Computed values

compound	space group	case	method	remark	result
Ba2(TeO2)(TeO3)	Pm	-	r2SCAN	signs depend on the cell's orientation	piezoelectric constant d31 -0.2 pC/N; piezoelectric constant d32 1.0 pC/N; piezoelectric constant d33 2.9 pC/N; piezoelectric constant d35 -3.5 pC/N
Ca2YW2O8(AsO4)	I41/a	-	r2SCAN	-	root-mean-square displacement of arsenic along the c axis at 298 K 0.071 angstrom; rms thermal displacement of As atoms normal to the c axis at 298 K 0.066 angstrom; root-mean-square displacement of oxygen along the c axis at 298 K 0.089 angstrom; rms thermal displacement of O atoms normal to the c axis at 298 K 0.090 angstrom
CrMoO3 (chromium molybdenum oxide)	R-3	600 K	r2SCAN+U	-	cutoff frequency for 50% of the phonon heat transport 80 1/cm; cutoff frequency for 90% of the phonon heat transport 184 1/cm
La-Ni-Ga compound LaNi2Ga5	Immm	-	r2SCAN	-	resistivity at 300 K with current parallel to a 13 μΩ-cm; electrical resistivity along the b axis at 300 K 22 μΩ-cm; c-axis resistivity at 300 K 15 μΩ-cm
CsSi(P2O7)F	P2_1	-	r2SCAN	-	refractive index for light polarized along the b axis 1.525; n for E ∥ (θ = 14° from z, φ = 180° from x) 1.532; n for E ∥ (θ = 76° from z, φ = 0° from x) 1.542
paramelaconite (Cu4O3)	-	-	r2SCAN	-	average linear CTE at 100 K 0.8 ×10⁻⁶ K⁻¹; average linear CTE at 200 K 3.1 ×10⁻⁶ K⁻¹; average linear CTE at 300 K 4.7 ×10⁻⁶ K⁻¹; average linear CTE at 400 K 5.6 ×10⁻⁶ K⁻¹; average linear CTE at 500 K 6.0 ×10⁻⁶ K⁻¹; average linear CTE at 700 K 6.5 ×10⁻⁶ K⁻¹
Mg-Zr-Pd-Bi compound MgZrPd2Bi2	I-42d	600 K	r2SCAN	-	cutoff frequency for 50% of the phonon heat transport 37 1/cm; cutoff frequency for 90% of the phonon heat transport 71 1/cm
Na2Fe(SO4)F3	P2_1/m	-	r2SCAN+U and HSE06	-	ω_LO,max 1269 1/cm
AlSe (aluminum selenide)	P-6m2	600 K	r2SCAN+rVV10	-	κ_L along a 16 W/m·K; κ_L,b 16 W/m·K; phonon thermal conductivity parallel to c 0.96 W/m·K
Zn2FeSbO6	R3	600 K	r2SCAN+U	-	cutoff frequency for 50% of the phonon heat transport 64 1/cm; cutoff frequency for 90% of the phonon heat transport 200 1/cm
BiIn2Te4 (bismuth indium telluride)	P4/nnc	n-type conduction	HSE06 + spin-orbit coupling	-	peak thermoelectric power factor per relaxation time at 300 K 5.9 ×10¹⁰ W/(m K² s); peak thermoelectric power factor per relaxation time at 600 K 6.4 ×10¹⁰ W/(m K² s); peak thermoelectric power factor per relaxation time at 900 K 6.6 ×10¹⁰ W/(m K² s)
Li2CrO4 (lithium chromium oxide)	R-3	n-type conduction	r2SCAN + spin-orbit coupling	The electrons are so heavy that they may hop rather than move in bands, which the calculation assumes	S at carrier concentration 1e+18 cm⁻³ and T = 900 K -886 μV/K; S at carrier concentration 1e+19 cm⁻³ and T = 900 K -688 μV/K; S at carrier concentration 1e+20 cm⁻³ and T = 900 K -490 μV/K; S at carrier concentration 1e+21 cm⁻³ and T = 900 K -290 μV/K
Rb2CuTaS4	Fddd	at 300 K	r2SCAN+rVV10	-	median v_g of heat-carrying phonons along the κ_max direction 1.5 km s⁻¹; median phonon scattering time for heat-carrying modes in the direction of best heat conduction 4.5 ps
ScGaS3 (scandium gallium sulfide)	Pnma	-	r2SCAN	-	root-mean-square displacement of scandium atoms along a at 298 K 0.114 angstrom; rms displacement of Sc along the b axis at 298 K 0.089 angstrom; root-mean-square displacement of scandium along the c axis at 298 K 0.106 angstrom; root-mean-square displacement of gallium atoms along a at 298 K 0.119 angstrom; rms displacement of Ga along the b axis at 298 K 0.094 angstrom; root-mean-square displacement of gallium along the c axis at 298 K 0.109 angstrom
Ca3Si2P4	P2_1/c	600 K	r2SCAN	-	phonon thermal conductivity 3.2 W/m·K; lattice thermal conductivity without isotope scattering 3.2 W/m·K; lattice thermal conductivity κ_L for 100 nm grains 2.4 W/m·K; lattice thermal diffusivity α_L 1.8 mm²/s; constant-volume heat capacity 1.83 MJ/(m³ K); heat-capacity-weighted phonon–phonon linewidth in per cent of frequency 2.0
ordered Hg0.75Zn0.25S	P-43m	-	r2SCAN+rVV10 and r2SCAN	-	average electronic dielectric constant 8.70